Simulation summary

1. N on O's site near the interface of SiO2 on the polar faces of Al0.25Ga0.75N, 2.5 Å into the amorphous SiO2 from interface 2, the N face, (000-1), of Al0.25Ga0.75N against SiO2, at a site bonded to 2 Si: HSE (remark: one site in one model) net spin moment (charge state 0) 1 μB, length of the N atom's shortest bond, to Si (charge state 0) 1.721 Å, intrinsic atomic orbital (IAO) charge of the N atom (charge state 0) -0.75 e, largest Hirshfeld spin of one atom, on N (charge state 0) 0.75 μB
2. AlN, C<sub>N</sub>, q = +5, C relaxed off-site to a vacancy–interstitial-like geometry, no electron–phonon scattering, isotropic average: r2SCAN + T-matrix and Boltzmann transport (remark: this method missed its lab check on dopants that give free carriers; the defect's scattering is probably a little low; rough, as it's largely extrapolated to long waves) lattice thermal conductivity at 300 K (1e21 defects/cm³) 29.6 W/(m K)